Computed values

Formula & Space group & Method & Static relative permittivity \\
\hline
CdBe$_{4}$Te$_{5}$ & I$\bar{4}$m2 & DFT-PBEsol & 9.5 \\
CsRbCaH$_{4}$ & I4mm & PBEsol+D3(BJ) & 8.8 \\